DFT results

With N12, we obtain for monoclinic Ba3In2Bi4 (C2/m, no. 12) (remark: doubtful: it includes the strain energy of another functional's geometry) an E_form of -0.53 eV/atom. With r2SCAN, we obtain for tetragonal La4Al2O (I4/mmm, no. 139) an E_form of -1.05 eV/atom. Calculations on monoclinic Pb8S5Se3 (Cm, no. 8) (Cm atomic arrangement with 50% mixed pairs) with PET-OMat-S (machine-learned potential) yield an E_form of -0.55 eV/atom. With SevenNet-l3i5 (machine-learned potential), we obtain for tetragonal Ag12In3Sn (P4/mmm, no. 123) an E_form of -0.04 eV/atom. With r²SCAN+SOC, we obtain for Sc5Ag4Si (P4/mmm) an E_form of -0.35 eV/atom. Calculations on hexagonal LiZr3C2 (P63/mmc, no. 194) with r2SCAN yield an E_form of -0.67 eV/atom. Calculations on tetragonal BaFeO2H (P4/mmm, no. 123) with WC (remark: doubtful: it includes the strain energy of another functional's geometry) yield an E_form of -1.55 eV/atom. With mBEEF, we obtain for rhombohedral PtNiF2 (R-3m, no. 166) (remark: doubtful: it includes the strain energy of another functional's geometry) an E_form of -1.18 eV/atom. With MACE-MPA-0 (machine-learned potential), we obtain for orthorhombic BaYCuS3 (Cmcm, no. 63) an E_form of -1.71 eV/atom. With r²SCAN+rVV10, we obtain for rhombohedral LaH2I (R-3m, no. 166) an E_form of -1.22 eV/atom. With MACE-MPA-0 (machine-learned potential), we obtain for tetragonal Rb2In2PbSn (P4mm, no. 99) an E_form of -0.21 eV/atom. Calculations on hexagonal CdZr3C2 (P63/mmc, no. 194) with PBEsol yield an E_form of -0.75 eV/atom.